a fit to the RPA's screening (on r²SCAN's bands) predicts that Ca$_2$(PO$_4$)I (#57) has a range-separation parameter μ of 1.38 Å⁻¹. a fit to the RPA's screening (on r²SCAN's bands) predicts that CsAs4O6I (P6/mmm) has a range-separation parameter μ of 1.26 Å⁻¹. a fit to the RPA's screening (on r²SCAN's bands) gives CsCaSb (#129) a range-separation parameter μ of 1.08 Å⁻¹. a fit to the RPA's screening (on r²SCAN's bands) predicts that ordered Mg$_{0.8}$Zn$_{0.2}$O (#87) has a range-separation parameter μ of 1.47 Å⁻¹. a fit to the RPA's screening (on r²SCAN's bands) predicts that SrCa$_2$Sb$_2$ (#164) has a range-separation parameter μ of 1.11 Å⁻¹. a fit to the RPA's screening (on r²SCAN's bands) predicts that Cd2Br3 (P-3m1) has a range-separation parameter μ of 1.16 Å⁻¹. a fit to the RPA's screening (on r²SCAN's bands) gives MgZnS2 (I-42d) a range-separation parameter μ of 1.23 Å⁻¹. a fit to the RPA's screening (on r²SCAN's bands) predicts that Na$_5$(N$_3$)Cl$_4$ (#12) has a range-separation parameter μ of 1.26 Å⁻¹.